Compound & Symmetry & Case & experiment & Theory & Result \\
\hline
delta-WN & P-6m2 & (11-20) surface, 8.6 Å film & - & DFT (PBE) & average nearest-neighbor distance 2.140 Å; slab thickness d between the centres of the outermost atoms 7.050 Å; shortest interatomic distance 2.099 Å \\
hafnium zirconium silicide (HfZrSi₂) & - & slab model of the (010) surface, ≈11-Å-thick layer with the outermost Zr substituted by Ta, indices in the ordered crystal's lattice basis & - & DFT (PBE) & N(E) within ~0.2 eV of EF 0.659 states/eV per atom \\
galena (PbS) & Fm3̄m & (001) surface plane, 6.0 Å thick & - & DFT (PBE) & average nearest-neighbor distance 2.700 Å; slab thickness d between the centres of the outermost atoms 2.809 Å; shortest interatomic distance 2.700 Å \\
monoclinic ZrO2 & P21/c & (001) surface, 5.3 Å film & ZrO2 (phase not stated): electron affinity 2.5 eV & rSCAN & electron affinity 3.1 eV \\
monoclinic Ga₄Al₄P₃As₅ & Pm & S incorporated on the P sublattice (next to 2 Al and 2 Ga), sublattice concentration 1/6 & - & MACE-MPA-0 (machine-learned potential) & substitution energy -0.4 eV \\
orthorhombic silver lithium sulfide (AgLiS) & Cmcm & (100) surface plane, 4.5 Å thick & - & DFT-LDA & calculated min. direct gap 2.366 eV \\
orthorhombic HgZn₂S₂Se & Imm2 & - & - & PET-OMAD-S (machine-learned potential) & lowest zone-center optical phonon frequency (negative if imaginary) 37.72 cm-1 \\
Hf-Pd compound Hf₂Pd & - & slab model of the (100) surface, thickness ≈ 8 Å, Hg substituted for the outermost Pd & - & r2SCAN+D3(BJ) & work function 3.4 eV \\